DFT results

GFN1-xTB (tight binding) run on Nb3SnS5Se3 (P3m1, trigonal), pressurized to 0.5 GPa (remark: doubtful: it relaxed to a cell whose proportions differ from the given one's by over 8%) finished: volume per atom = 16.9 A^3/atom
DD-r²SCANH run on NaSc2SbO6 (R3, rhombohedral) finished: theoretical band gap Eg = 6.16 eV
PBEsol run on ordered Sc0.6In0.4N (Immm, orthorhombic), +3% (100) biaxial strain (remark: without LO-TO splitting) finished: ω_max(Γ) = 575 cm⁻¹
mBEEF run on Al4B2N4AsP (Cm) finished: CBM effective mass = 0.33 m0
SevenNet-0 (machine-learned potential) run on PbMgSSe (R-3m, rhombohedral), ordering with R3m symmetry, 12% of pairs unlike finished: volume per atom = 23.7 A^3/atom
r2SCAN run on SrMgAl4 (P6/mmm, hexagonal), at the lattice parameters of SrMgGa4 finished: mean nearest-neighbour (NN) spacing = 2.750 angstrom, average distance from the Al site to its first coordination shell = 2.715 angstrom
PET-OMat-S (machine-learned potential) run on MnPt2Al (Cmmm, orthorhombic) (remark: not the ground state; without LO-TO splitting) finished: ω_max(Γ) = 274 cm⁻¹
r²SCAN+D3(BJ) run on LuSe5 (Cmcm, orthorhombic) finished: volume per atom = 26.7 A^3/atom